Computed values

3C-GaP by MACE-MPA-0 (machine-learned potential) => shear modulus (Hill average) 41.22 GPa, Young's modulus (Hill average) 105.6 GPa, elastic constant C11 120.6 GPa, elastic constant C12 60.01 GPa, elastic constant C44 50.64 GPa, highest zone-centre vibration of the computed cell 344.5 cm⁻¹ [lab value: shear modulus = 56.5 GPa, Young's modulus = 140 GPa, C11 = 141.2 GPa (single crystal, 300 K), C12 = 62.5 GPa (cubic, single crystal), C44 = 70.47 GPa (zincblende, single crystal, 300 K, n-type, 1-8e16 cm-3)]